{"formula": "periclase (magnesium oxide)", "case": "Ga at the Mg position paired with a missing O atom, most favourable atomic arrangement for each defect charge", "xc": "HSE", "remark": "not checked against measurements", "defect relaxation volume in charge state -1 at EF = E_VBM [Å3]": 14.6, "relaxation volume (charge state -1, electron reservoir at the CBM) [Å3]": 4.3, "biaxial strain coefficient of the defect formation energy ((001) plane, tensile positive), lowest value over all orientations, charge state -1, Fermi energy at the valence-band edge [meV/%]": -240, "maximum dE_f/dε over defect orientations for biaxial tensile strain in the (001) plane, q = -1, EF at the VBM [meV/%]": -190, "dE_f/dε for uniaxial stress ∥ [110] (ε > 0 in tension, q = -1, EF = E_VBM, min. over orientations) [meV/%]": -115, "formation energy change per unit tensile strain under [110] uniaxial stress, highest value over orientations, q = -1, EF at the valence band maximum [meV/%]": -91}
{"formula": "zinc-blende indium phosphide", "case": "N at the P position paired with a missing P atom, most favourable atomic arrangement for each defect charge", "xc": "r²SCAN", "defect relaxation volume in charge state +1 at EF = E_VBM [Å3]": -32.4, "relaxation volume (charge state +1, electron reservoir at the CBM) [Å3]": -18.7, "biaxial strain coefficient of the defect formation energy ((001) plane, tensile positive), lowest value over all orientations, charge state +1, Fermi energy at the valence-band edge [meV/%]": 75, "maximum dE_f/dε over defect orientations for biaxial tensile strain in the (001) plane, q = +1, EF at the VBM [meV/%]": 172, "dE_f/dε for uniaxial stress ∥ [110] (ε > 0 in tension, q = +1, EF = E_VBM, min. over orientations) [meV/%]": 14, "formation energy change per unit tensile strain under [110] uniaxial stress, highest value over orientations, q = +1, EF at the valence band maximum [meV/%]": 123}